First-principles data

At the r2SCAN+SOC level, Hf substituting for Ta (site 3 of 3) in ZrTa5Al2C4 (space group P-3m1) (1 in 20) shows a N(E) within ~0.4 eV of E_F of 0.259 states/eV per atom.
According to mBEEF, the (11-20) surface of Li6AsSb (space group P-6m2) (11.2 Å film) has a calculated energy gap of 1.27 eV.
At the r2SCAN meta-GGA level, P incorporated on the O sublattice (6-fold site) in orthorhombic La2CoO4 (on 1 of 16 sublattice sites) (remark: doubtful: two programs disagree under PBEsol) shows a substitution energy of 5.83 eV.
According to MS-PBEl, monoclinic Mg2Pd2Ga3 (space group C2/m) (remark: doubtful: it includes the strain energy of another functional's geometry) has a heat of formation of -0.60 eV atom⁻¹.
At the HISS level, a (010) film of AgCo2NiF8 (about 10 Å thick (on the ordered crystal's own axes), with H for the outermost F) (remark: doubtful: this k-mesh is coarse for a metal) shows a work function Φ of 5.46 eV.
According to r2SCAN meta-GGA, Zr substituting for Pt in orthorhombic PtSi (space group Pnma) (1 in 16) has a substitution energy of 0.81 eV.
At the DFT (PBEsol) level, the orthorhombic NiCu (100) surface (space group Pnma) (3.5 Å thick) shows a work function Φ of 4.99 eV.
According to HSE06 hybrid DFT, W incorporated on the Zr sublattice in AlB2-type ZrB2 (on 1 of 8 sublattice sites) has a substitution energy of 2.95 eV.
According to r2SCAN+D3(BJ), the monoclinic HfSnO4 (010) surface (space group P2/c) (11.5 Å thick) has a VBM depth below vacuum of 7.40 eV.
According to LDA+U, the (010) surface of Li3SbNi2O6 (space group C2/m) (4.5 Å film) has a maximum local spin moment of 1.709 μB.
According to r2SCAN meta-GGA, the (100) surface of Co2Pd2Ni3 (space group Imm2) (6.4 Å film) has an average nearest-neighbour interatomic distance of 2.420 Å, a slab thickness between the outermost nuclei of 5.279 Å and a shortest interatomic distance of 2.344 Å.
At the PET-OMAD-S (machine-learned potential) level, the orthorhombic HfTiC2 (100) surface (space group Pmmn) (9.5 Å thick) shows a surface energy γ of 3.66 J m⁻².
At the r2SCAN meta-GGA level, monoclinic TiSn3S8 (space group P2/m) shows a calculated energy gap of 0.59 eV.
At the HSEsol level, the tetragonal LaCu2Zn4 (101) surface (space group I4/mmm) (12.1 Å thick) (remark: doubtful: it includes the strain energy of another functional's geometry) shows a surface energy γ of 1.52 J m⁻².
At the TM level, L12 TiAl3 shows a N(E) within ~0.4 eV of E_F of 0.532 states/eV per atom.
At the TASK level, the (11-20) surface of NaLiBe2As2 (space group P-3m1) (9.5 Å film) shows a calculated smallest valence-to-conduction band gap at the same k-point of 2.210 eV.